Cd3Se4Sn [P2/c, #13] by PET-OMat-S (machine-learned potential) → bulk modulus 55 GPa
CuSnSb2 [I-42d] by DFT-LDA → density of states within about 0.2 eV of the Fermi level 0.524 states/eV per atom
GaN4Ti8 [I4/m, #87] by r2SCAN meta-GGA → formation energy -1.40 eV per atom
TaW3Se8 [Imm2] by r²SCAN+D3(BJ) → longest distance from W to its first shell of neighbours 2.543 Å
C4H3FeO4P [Cc, #9] by HSE06+D3 → theoretical smallest direct gap 4.865 eV
Y2CoNi3Si4 [P-4m2], +1.5% biaxial strain in the (100) plane, other dimensions held by DFT (PBEsol) → theoretical band gap 0.00 eV
AlMn2Pb [P4/mmm, #123], lattice fixed to that of Mn2GaAl by DFT (PBEsol) → theoretical band gap 0.00 eV
Co4Hf5Mn [P4/mmm, #123] by HSE06 hybrid DFT → theoretical band gap 0.00 eV
TiSn2NbTe8 [P3m1] by DFT-LDA → formation energy -0.30 eV per atom
RhTa [R-3m, #166] by DFT (PBEsol) → longitudinal speed of sound in a polycrystal 4.639 km/s, transverse speed of sound in a polycrystal 2.073 km/s, elastic Debye temperature 278.9 K
Ti4Mn2Rh4Au2Al3Ga [Fmm2] by DFT (PBEsol) → volume 14.0 Å³ per atom
Ti3Sn [Pm-3m], -0.8% biaxial strain in the (001) plane by DFT (PBEsol) (remark: doubtful) → mean Fermi velocity 1.914 10⁵ m/s